CoPdNi2N (space group P4/mmm); PBEsol (remark: not the ground state); net moment 0.00 μB per atom
Ir4Co (space group R-3m); PBEsol+SOC; net moment 0.33 μB per atom
ZrVP (space group P-62m); r²SCAN; net moment 0.45 μB per atom
TlCoF6 (space group R-3); HSE06; net moment 0.50 μB per atom
PtCo4Pd (space group P2/m), on the lattice of MnCo4Pd; LDA; net moment 1.21 μB per atom
SrRuIrO6 (space group P312); PBEsol; net moment 0.11 μB per atom
MoF3 (space group R-3c); r²SCAN+rVV10 (remark: not the ground state; doubtful: it relaxed to a cell whose proportions differ from the given one's by over 8%); net moment 0.75 μB per atom
Mn2FePb (space group P4/mmm); BEEF-vdW; net moment 2.08 μB per atom
TiCu2 (space group Fd-3m); PBEsol; net moment 0.56 μB per atom
LaCoNiAs2 (space group I-4m2); rMS-RPBEl (remark: doubtful: it relaxed to a cell whose proportions differ from the given one's by over 8%); net moment 0.33 μB per atom
Mn2FeZn (space group P4/mmm); AM05; net moment 1.55 μB per atom
PbRuTeO6 (space group P312), external pressure of 2.5 GPa; r²SCAN; net moment 0.22 μB per atom
Ni2GeO4 (space group Fd-3m), at 12 GPa; PBEsol; net moment 0.57 μB per atom
SrCo3AlGa (space group P63/mmc); vdW-DF; net moment 0.34 μB per atom
In2CoSn (space group P63/mmc); LDA; net moment 0.21 μB per atom
Ti3NbC2N2 (space group Pmm2); PBEsol; net moment 0.05 μB per atom
LiFeCl4 (space group I-4); r²SCAN; net moment 0.83 μB per atom
full-Heusler TiMn2Si; r²SCAN (remark: doubtful); net moment 0.50 μB per atom
MgMnGe (space group P4/nmm); r²SCAN; net moment 1.17 μB per atom
Sc3Co (space group P63/mmc), on the lattice of Sc3Sn; r²SCAN+rVV10; net moment 0.24 μB per atom
B20 MnSi (space group P213); LDA; net moment 0.55 μB per atom [experiment: saturation moment per atom = 0.2 μB (magnetization measurement)]
CaMnSn (space group P4/nmm); M06-SX; net moment 0.00 μB per atom
Nb3Co2In3 (space group P-62m); HSE06; net moment 0.30 μB per atom
VRuAgZn (space group F-43m); PBEsol; net moment 0.24 μB per atom
AgMn2InTe4 (space group I-42m); LDA; net moment 0.00 μB per atom
Fr2MoOBr5 (space group I4mm), on the lattice of Fr2MoOCl5; HISS; net moment 0.11 μB per atom
AlB2-type CrB2 (space group P6/mmm), +1.5% biaxial strain in the (11-20) plane; r²SCAN+SOC; net moment 0.69 μB per atom
MnFeAl (space group Fmm2); LDA (VWN); net moment 0.00 μB per atom
CsKBaMnBr6 (space group P3m1); LDA; net moment 0.50 μB per atom
CrTiCN (space group R3m), external pressure of 7.5 GPa; LDA; net moment 0.00 μB per atom
BaTiMnSb2O (space group Pmmm); AM05+SOC; net moment 0.56 μB per atom
Mn3HgS2Te2 (space group P3m1); r²SCAN (remark: not the ground state); net moment 1.88 μB per atom